Computed values

LAK on r2SCAN geometries predicts that an O atom (of a hydroxyl; neighbours Ga at 1.84 Å (which has 4 O), In at 2.12 Å (5 O); H at 1.042 Å; 1.04 Å from the defect) at interstitial H (charge +1; as a hydroxyl; nearest metals Ga at 2.3 Å, In at 2.7 Å, In at 2.8 Å, Ga at 2.8 Å and In at 3.0 Å) in amorphous InGaZnO4 (remark: such values missed their lab check; a learned potential made the glass) has a ¹⁷O quadrupolar coupling constant C_Q of 5.45 MHz and an asymmetry ηQ of the quadrupole coupling tensor of 0.15.